Within DFT-r2SCAN, Co3Zn2Ga2 (R-3m) is found to have a formation energy of -0.01 eV per atom.
Within DFT-r2SCAN, cubic BaGeSi (P2₁3) is found to have a formation energy of -0.50 eV per atom.
Within r2SCAN+rVV10, orthorhombic CsRb₂CuO₂ (Pnnm) is found to have a formation energy of -1.17 eV per atom.
tetragonal MnAu₅Sb (P4/mmm) was studied in DFT-r2SCAN, where its formation energy equals -0.07 eV per atom.